{"compound": "calcium scandate", "space_group": "Pnma, No. 62", "method": "r²SCAN", "electron mass (along b) [m_e]": 0.65, "electron mass (along c) [m_e]": 1.3, "electron mass (along a) [m_e]": 2.0}
{"compound": "Ti2TaMo", "space_group": "F-43m", "method": "r²SCAN", "plasma frequency [eV]": 6.16, "rms Fermi velocity [×10⁵ m/s]": 4.99, "resistivity times mean free path [×10⁻¹⁶ Ω m²]": 6.78, "spin polarisation of current [%]": 32}